Computed values

A (110)-oriented surface of Y2NiF8 in C2/m, #12 (d_slab = 11.0 Å) was studied in PBEsol, where its electron affinity equals 3.8 eV.
The (11-20) surface of In5N3P2 in R3m (7.5 Å film) was studied in HSE06, where its electron affinity equals 4.5 eV.
Within PBEsol, a (010) film of CdNiF4 (about 10 Å thick ({110} on the underlying tetragonal axes), with Cl for the outermost F) is found to have an electron affinity of 5.6 eV.
Within PBEsol, the (11-20) surface of In4NP3 in P3m1 (8.0 Å film) is found to have an electron affinity of 4.4 eV.
The (10-10) surface of CdGa2HfO6 in P-3m1 (11.9 Å film) was studied in HSEsol, where its electron affinity equals 3.9 eV.
A 2D form of Sr2SnI6 in C2/m, #12 (2-layer) was studied in optB86b-vdW, where its electron affinity equals 3.8 eV.
The (110) surface of Cs2MnBr6 in Fm-3m (11.2 Å film) was studied in HSE06, where its electron affinity equals 5.8 eV.
Within r2SCAN, a (11-20)-oriented surface of KOsF6 in R-3, #148 (d_slab = 3.8 Å) is found to have an electron affinity of 5.7 eV.